Crystal & Symmetry & Method & Mean atomic volume [Å³ per atom] \\
\hline
AsIPdPt & #156 & DFT-PBE & 22 \\